DFT results

| Crystal | Case | Theory | Remark | NQCC C_Q for ¹⁷O [MHz] |
|---|---|---|---|---|
| a-InGaZnO4 cooled at a rate of 3 × 10¹² K/s | O atom (bonded to 3 In; 3.74 Å from the defect) at interstitial H (charge -1; as a hydroxyl; nearest metals Zn at 2.3 Å, Ga at 2.3 Å, In at 2.5 Å, Ga at 2.8 Å and In at 2.8 Å) | LAK on r2SCAN geometries | such values missed their lab check; a learned potential made the glass; it may ionize in a larger cell; metals trap two of the electrons, and in HSE06 such forms are almost never as stable as charge +1 | 4.02 |